- S₃SeSn₂ (Cm), Cm ordered phase, 42% dissimilar pairs: PET-OMat-S (machine-learned potential) (remark: doubtful: it includes the strain energy of another functional's geometry) ΔE relative to the Cm ordered structure (38% unlike pairs) 0.511 meV per atom